[transition-state theory on r²SCAN+rVV10] one adsorbed F atom on the bare (100) surface of ZrN (remark: this method missed its lab check on barriers; the program warned about an electronic state): single-path hopping rate in the most favourable direction at 25 °C = 860 s⁻¹, single-path hopping rate in the most favourable direction at 100 °C = 68000 s⁻¹, single-path hopping rate in the most favourable direction at 250 °C = 1e+07 s⁻¹, single-path hopping rate in the most favourable direction at 400 °C = 1.6e+08 s⁻¹
[HSE06 hybrid DFT] a Si vacancy with added H near the interface of SiO2 on Si(001) (model 3), 3.4 Å into the Si from interface 1 (remark: one site in one model; a nearby site is lower; a lower state of another sort isn't counted; includes a wider rearrangement of the stack; its rebonding leaves an atom further out short of a bond; not checked against measurements): passivation reaction energy ΔEr (products minus reactants, H₂ molecules as the atom reservoir, EF at mid-gap of Si) = -0.60 eV
[r2SCAN meta-GGA] monoclinic HfO2 [P21/c], La on Hf's site next to S on O's site, in its lowest form at each charge (remark: not checked against measurements): lowest principal value of the elastic dipole tensor for q = +1, EF = E_VBM (positive = expansive) = 15.4 eV, elastic dipole P_mid (intermediate eigenvalue, positive for outward expansion of the crystal), charge +1, EF = VBM = 32.0 eV, most positive principal value of the elastic dipole tensor for charge state +1, Fermi level pinned at the VBM (positive for an expansive defect) = 37.1 eV
[r²SCAN + SOC + Boltzmann transport with a constant mean free path] CaCu9Cd2 [P4/mbm], r2SCAN structure (remark: the same calculation in r2SCAN missed its lab check): weak-field ordinary Hall coefficient at 295 K with the magnetic field along the a axis = -0.641 ×10⁻¹⁰ m³/C, weak-field ordinary Hall constant at 295 K for a c-axis field (positive if hole-like) = -1.98 ×10⁻¹⁰ m³/C, directional mean of the ordinary Hall coefficient for ωcτ ≪ 1 at 295 K (RH < 0 for electrons) = -1.09 ×10⁻¹⁰ m³/C